First-principles data

r2SCAN+rVV10 predicts that ordered Ta0.75Nb0.25Se2 (space group R-3m, no. 166) (remark: doubtful: it includes the strain energy of another functional's geometry) has a ΔH_mix relative to TaSe2 (R-3m) and NbSe2 (R-3m) of -2.123 meV atom⁻¹.